Simulation summary

We ran PBEsol on BaHfSn2O7 (space group C2) and found that its volume per atom is 15.6 Å3/atom. When a Lu2Ge2O7(110) slab (space group C2/m) (16.1 Å slab) is calculated with r2SCAN+D3(BJ), the ionization potential (IP) is 7.09 eV. We ran PET-OMat-S (machine-learned potential) on Ga_Si in Pd2Si (space group Fm-3m) (1-in-8 replacement) and found that its substitutional energy is 0.13 eV. We ran HSE06 on a B3P2As(11-20) slab (space group P3m1) (9.8 Å slab) and found that its ionization potential (IP) is 5.90 eV. When a CrB-type MnB(001) slab (4.4 Å slab) is calculated with HSEsol, the work function Φ is 4.70 eV. When the (110) surface of Sc2PdAg (space group P4/mmm) (14.1 Å film) is calculated with vdW-DF3-opt2, the work function Φ is 3.78 eV. We ran LDA on a neutral Be vacancy (11-fold site) in Be4B (space group P4/nmm) (40-atom cell, B-rich) (remark: doubtful) and found that its formation energy E_f is 1.07 eV. When Co substituting for Ti in 1T-TiSe2 (space group P-3m1) (1 in 9) is calculated with rVV10, the substitutional energy is 2.92 eV. When Ti2NbCo4Ge4 (space group Immm) is calculated with PBEsol, the average DOS within approximately ±0.4 eV of the Fermi level is 0.742 states/eV per atom and the mixing enthalpy with respect to Immm Ti3Co4Ge4 and Immm Nb3Co4Ge4 is -6.106 meV atom⁻¹. When the (11-20) surface of YFeGe2 (space group R-3m) (4.0 Å film) is calculated with r2SCAN (remark: not the ground state), the magnetization M is 0.68 μB per atom. When a free-standing 2D crystal of ZrS2 (space group R-3m) (thickness of 3 layers) is calculated with LDA, the m_e* is 0.41 m_0. When a LiScPdGe(110) slab (space group F-43m) (6.6 Å slab) is calculated with PET-OMat-S (machine-learned potential), the surface energy is 1.11 J/m^2. When MgZnGa (space group C2/m) is calculated with PET-MAD-S 1.6 (machine-learned potential), the bulk modulus B_0 is 63 GPa. We ran r2SCAN on neutral V_Fe (site 4 of 4) in Mo3RuFe8 (space group P3m1) (36-atom supercell, referenced to the pure elements) (remark: doubtful: it includes the strain energy of another functional's geometry) and found that its formation energy E_f is 0.51 eV. We ran r2SCAN on neutral Fe_Nb in NbFeCo4 (space group F-43m) (calculated in a cell of 24 atoms) and found that its average DOS within approximately ±0.4 eV of the Fermi level is 1.012 states/eV per atom, its spin polarisation near the Fermi level is -56.86 %, its cell spin magnetic moment is 40.04 μ_B and its maximum spin magnetic moment on a single atom is 3.194 μ_B. We ran PBEsol on Cl_O in BaZnOS (space group P3m1) (1-in-9 replacement) (remark: doubtful: two programs disagree under PBEsol) and found that its substitutional energy is 2.74 eV. When VW4Si3 (space group I4/mcm) is calculated with r2SCAN, the average DOS within approximately ±0.4 eV of the Fermi level is 0.503 states/eV per atom. We ran HSE06 on Li_Hg in ordered Cd0.5Hg0.5Te (space group P3_121) (1-in-9 replacement) and found that its calculated largest eigenvalue gap in the neighborhood of the Fermi level is 1.239 eV and its calculated energy of the lowest unoccupied state relative to the highest occupied state is 0.000 eV. We ran PBEsol on a sheet of InSiS3 and found that its ionization potential (IP) is 6.33 eV. We ran HSE03 on a Sc5Sb4S(110) slab (space group I4/mmm) (11.4 Å slab) (remark: doubtful: it includes the strain energy of another functional's geometry) and found that its surface energy is 0.45 J/m^2. When a neutral In vacancy in In2TeSe (space group R-3m) (28-atom cell) is calculated with PBEsol, the average DOS within approximately ±0.4 eV of the Fermi level is 0.394 states/eV per atom. When Cu3NiSe4 (space group P-43m) is calculated with r2SCAN, the bulk modulus B_0 is 27 GPa. When an YNbSi(100) slab (space group P4/nmm) (9.9 Å slab) is calculated with r2SCAN, the surface energy is 1.88 J/m^2. We ran r2SCAN on a HfMoO4(110) slab (space group I4_1/amd) (5.3 Å slab) and found that its surface energy is 1.89 J/m^2. We ran SG4 on the (100) surface of TaNi2Al5 (space group I4/mmm) (9.8 Å film) and found that its work function Φ is 4.44 eV. When a Hf2Si(10-10) slab (space group P-62m) (18.8 Å slab) is calculated with vdW-DF2 (remark: doubtful: it includes the strain energy of another functional's geometry), the surface energy is 1.90 J/m^2. When neutral H_i in Mg2Hf2Ti (space group I4/mmm) (25-atom supercell, referenced to the pure elements) is calculated with GAM (remark: doubtful: it includes the strain energy of another functional's geometry), the formation energy E_f is -0.34 eV. When a Hg2Zn3SeTe4(11-20) slab (space group R3m) (8.7 Å slab) is calculated with r2SCAN, the surface energy is 0.22 J/m^2. When neutral V_Ba (site 1 of 2) in Ba3AlSn2O9 (space group P-3m1) (calculated in a cell of 30 atoms) is calculated with r2SCAN, the average DOS within approximately ±0.4 eV of the Fermi level is 0.746 states/eV per atom. We ran r2SCAN on Na2LiSc6Nb3N12 (space group Fmm2) and found that its enthalpy of formation is -1.58 eV atom⁻¹. We ran LDA on In_Mg (site 1 of 3) in modified spinel Mg2SiO4 (1-in-8 replacement) (remark: doubtful: it includes the strain energy of another functional's geometry) and found that its substitutional energy is 6.03 eV. When Ta4Nb2TiC7 (space group Cm) is calculated with HSE06, the average DOS within approximately ±0.4 eV of the Fermi level is 0.291 states/eV per atom.